Q: What does r²SCAN give for BeVO2(AsO4) [Cc]?
A: The calculated density is 3.27 g/cm³, the energy relative to the most stable decomposition products is 13 meV atom⁻¹ and the cohesive energy of the solid is 5.27 eV per atom.